DFT results

r2SCAN on HSE06 geometries gives F on C's site next to Ti on Si's site in 4H-SiC in P63mc (4H polytype, charge 0, spin 1/2, on the hexagonal site of Si and the quasi-cubic site of C, about Cs symmetry, nucleus: C with 4 Si at 1.89 to 1.93 Å, 3.48 Å from the atom with the most spin, mean of 2 alike) a net spin on the atom (in its Voronoi cell) of 0.036 electrons.
DD-PBE0 on HSE06 geometries gives C on O's site next to Nb on Hf's site in monoclinic HfO2 in P21/c (charge +2, spin 1/2, on the O site with 3 Hf at a mean 2.08 Å, about C1 symmetry, nucleus: Hf with 7 O at 2.04 to 2.29 Å, 3.06 Å from the atom with the most spin) a net spin on the atom (in its Voronoi cell) of 0.006 electrons.